r2SCAN+rVV10 gives tetragonal Ti5Si4(001) on cubic ZrN(100) a work of separation of 2.69 J/m², a shortest distance across of 2.04 Å and a contact potential of 2.24 eV. r2SCAN with HSE06 band edges predicts that ErSi on Si(111), with segregated Se (remark: this method failed its lab check; 4f levels left out) has an electron barrier of 0.61 eV and a hole barrier of 0.51 eV. r2SCAN+rVV10 gives Ir(001) in contact with CaTiO3(001) a spacing of 1.92 Å. r2SCAN+rVV10 predicts that tetragonal CuAl2(110) on tetragonal Ba2SnO4(001) has a shortest distance across of 1.84 Å and an interface dipole of 3.36 eV. r2SCAN+rVV10 gives orthorhombic SrSn(010) on hexagonal CdSe(10-10) a shortest distance across of 2.82 Å and an interface dipole of -2.30 eV. HSE06 gives the interface of Pt2Si(001) on Si(001) (remark: an idealized interface; the same calculation in r2SCAN failed its lab check) an electron barrier of 0.29 eV and a hole barrier of 0.86 eV. r2SCAN+rVV10 gives Pt(001) in contact with ZnO(11−20) (remark: this method failed a lab check: a work of adhesion's change between two substrates) a work of separation of 1.68 J/m², a work of adhesion (at most twice the metal's surface energy) of 1.68 J/m² and a contact angle of 109 degrees. r²SCAN gives Ti4P3 on an O-terminated diamond(100) substrate an interface energy of -3.56 J/m². r²SCAN predicts that F as an interstitial at the interface of In0.25Ga0.75As on GaAs(001) (1.56×10¹⁴ per cm²) has a segregation energy (from the interior of GaAs) of -0.22 eV, a segregation energy (from the interior of In0.25Ga0.75As) of 0.00 eV and a partition energy (inside In0.25Ga0.75As less inside GaAs) of -0.22 eV. r²SCAN predicts that amorphous Si0.6Al0.4O1.8 on monolayer WSe2 (remark: a learned potential made the glass; this method failed its lab check) has an insulator density of 2.327 g/cm³ and an insulator's optical permittivity of 2.228. r2SCAN+rVV10 with HSE06 band edges gives α-SrTa2O6(101) grown on cubic Cs2TeCl6(111) a valence offset (film less substrate) of -0.12 eV and a conduction offset (film less substrate) of 1.50 eV. r2SCAN+rVV10 predicts that WSe2 on antimonene has a binding energy of 13.74 meV/Å², a spacing of 3.703 Å and an interface dipole of -0.004 eV. HSE06 predicts that Bi_(Ge,Si) at the CoSi2(001)/Si0.5Ge0.5(001) interface (1.62 × 10¹⁴ atoms per square centimeter) (remark: a lone dopant may differ; an idealized interface; the same calculation in r2SCAN failed its lab check) has an electron barrier of 0.44 eV and a hole barrier of 0.49 eV. r2SCAN+rVV10 with HSE06 band edges gives a γ′-Cu3Al(001)/rhombohedral Y6WO12(10-11) stack (remark: this method failed a lab check: a barrier's change between two metals on one substrate) an electron barrier of 0.23 eV and a hole barrier of 4.19 eV. r2SCAN+rVV10 gives P-31m Ta2N(10-10) on I-42d CuBS2(101) (remark: this method failed a lab check: work of separation) a work of separation of 2.82 J/m². r2SCAN+rVV10 gives Al(111) on HfC(110) (rock salt structure) a spacing of 1.96 Å.